With r2SCAN+rVV10, we obtain for polar orthorhombic (Pca21) ZrO2 with Ca on 3.12% of the cation sites and compensating vacancies on 1.56% of the O sites ((111) film at -1% biaxial strain, one quasi-random Zr31CaO63 cell) (remark: not checked against measurements) a mean static permittivity (at fixed strain) of 24.5, a static permittivity normal to the film (at fixed strain) of 25.6, a mean optical permittivity of 4.99, a static permittivity along the long axis a (at fixed strain) of 20.8, a static permittivity along b (at fixed strain) of 25.3 and a static permittivity along the polar axis c (at fixed strain) of 27.3. With PBEsol, we obtain for an anatase TiO₂ supercell of 8 formula units with 2 Ti replaced by Zn and 2 O vacancies (most stable configuration found, cell and ions fully relaxed, P21 symmetry, ideal anatase axes (a ≤ b), single-domain response at fixed strain, T = 0 K) (remark: the same calculation in r2SCAN+rVV10 missed its lab check; the anatase cell is probably only metastable; the anatase cell is partly reconstructed) a mean static permittivity of 20.6, a static permittivity along a of 15.7, a static permittivity along b of 25.5 and a static permittivity along c of 20.7. With r2SCAN, we obtain for monoclinic ZrO₂ (P21/c), 12.5% Ce on cation sites, with adjacent dopant planes stacked along the polar phase's c axis (supercell of Zr₂₈Ce₄O₆₄, σij = 0 for all components) a mean static permittivity (at fixed strain) of 21.9, a lowest principal static permittivity (at fixed strain) of 18.5, a middle principal static permittivity (at fixed strain) of 22.7 and a highest principal static permittivity (at fixed strain) of 24.4. With PBEsol, we obtain for P42/nmc-phase Hf₀.₅Zr₀.₅O₂ with 12.5% W cation substitution compensated by vacancies on 6.25% of the cation sites (no applied stress, one SQS realization with cell contents Zr₁₄Hf₁₂W₄O₆₄) (remark: the same calculation in r2SCAN+rVV10 missed its lab check; the tetragonal cell is distorted, and is tetragonal only on average) a mean static permittivity (at fixed strain) of 30.6, a lowest principal static permittivity (at fixed strain) of 25.9, a middle principal static permittivity (at fixed strain) of 31.6 and a highest principal static permittivity (at fixed strain) of 34.4. With LDA, we obtain for RP Sr₅Ti₄O₁₃ ((001) film clamped to the lattice of SrVO3, space group Ccce, the ideal Ruddlesden-Popper cell's axes a ≤ b, single domain at 0 K and fixed strain) (remark: the same calculation in r2SCAN+rVV10 missed its lab check) a mean static permittivity of 75.5, a static permittivity normal to the film of 60.2, a static permittivity along a of 83.2, a static permittivity along b of 83.2 and a static permittivity along c of 60.2. Calculations on polar orthorhombic Hf₀.₅Zr₀.₅O₂ (space group 29) with cation-site Ba at 3.12% and compensating O vacancies on 1.56% of the O sublattice ((111) epitaxial film, -3% biaxial strain, alloy modeled by one Zr₁₆Hf₁₅BaO₆₃ SQS) with PBEsol (remark: not checked against measurements) yield a mean static permittivity (at fixed strain) of 23.6, a static permittivity normal to the film (at fixed strain) of 25.5, a mean optical permittivity of 5.34, a static permittivity along the long axis a (at fixed strain) of 20.2, a static permittivity along b (at fixed strain) of 23.9 and a static permittivity along the polar axis c (at fixed strain) of 26.8. Calculations on monoclinic (P21/c) HfO2 with Sm on 12.5% of the cation sites and compensating vacancies on 3.12% of the O sites (stress-free, one quasi-random Hf28Sm4O62 cell) with r2SCAN yield a mean static permittivity (at fixed strain) of 18.0, a lowest principal static permittivity (at fixed strain) of 15.5, a middle principal static permittivity (at fixed strain) of 18.5 and a highest principal static permittivity (at fixed strain) of 20.0. Calculations on polar orthorhombic ZrO₂ (space group 29) with cation-site Y at 6.25% and compensating O vacancies on 1.56% of the O sublattice ((111) epitaxial film, +1% biaxial strain, alloy modeled by one Zr₃₀Y₂O₆₃ SQS) with r2SCAN+rVV10 (remark: not checked against measurements) yield a mean static permittivity (at fixed strain) of 26.8, a static permittivity normal to the film (at fixed strain) of 26.1, a mean optical permittivity of 4.96, a static permittivity along the long axis a (at fixed strain) of 21.8, a static permittivity along b (at fixed strain) of 27.9 and a static permittivity along the polar axis c (at fixed strain) of 30.7. With r2SCAN, we obtain for monoclinic (P21/c) HfO2 with Ba on 6.25% of the cation sites and compensating vacancies on 3.12% of the O sites (clamped to the polar phase's (001) plane at +2% biaxial strain, in its own lowest orientation, one quasi-random Hf30Ba2O62 cell) (remark: not checked against measurements) a mean static permittivity (at fixed strain) of 19.2, a static permittivity normal to the film (at fixed strain, with its long axis in the film's plane and its twofold axis in the film's plane) of 22.4, a mean optical permittivity of 4.48, a lowest principal static permittivity (at fixed strain) of 15.9, a middle principal static permittivity (at fixed strain) of 19.1 and a highest principal static permittivity (at fixed strain) of 22.7. Calculations on Si/Ti co-doped tetragonal HfO₂ (P42/nmc) with 3.12% Si and 3.12% Ti on the cation sites (no applied stress, one SQS realization with cell contents Hf₃₀SiTiO₆₄) with r2SCAN+rVV10 (remark: this method missed its lab check; the tetragonal cell is distorted, and is tetragonal only on average) yield a mean static permittivity (at fixed strain) of 35.5, a lowest principal static permittivity (at fixed strain) of 19.3, a middle principal static permittivity (at fixed strain) of 40.6 and a highest principal static permittivity (at fixed strain) of 46.7. Calculations on polar orthorhombic (Pca2_1) Hf₀.₅Zr₀.₅O₂, Y on 12.5% of cation sites, Ce on 6.25% of cation sites, compensating O vacancies on 3.12% of O sites (no applied stress, one SQS realization with cell contents Hf₁₃Zr₁₃Y₄Ce₂O₆₂) with PBEsol (remark: the polar phase is strongly distorted; a more distorted form of the stress-free polar phase is lower) yield a mean static permittivity (at fixed strain) of 30.7, a static permittivity along the long axis a (at fixed strain) of 24.7, a static permittivity along b (at fixed strain) of 29.6 and a static permittivity along the polar axis c (at fixed strain) of 37.9. With HSE06, we obtain for monoclinic (P21/c) ZrO2 with La on 12.5% of the cation sites, Ce on 6.25% of the cation sites and compensating vacancies on 3.12% of the O sites (stress-free, one quasi-random Zr26La4Ce2O62 cell) a mean static permittivity (at fixed strain) of 21.8, a lowest principal static permittivity (at fixed strain) of 19.2, a middle principal static permittivity (at fixed strain) of 22.1 and a highest principal static permittivity (at fixed strain) of 24.2.